Within DFT (r2SCAN), ZnAl₂SiN₄ [I4̄] is found to have a net magnetization of 0.00 μ_B/atom.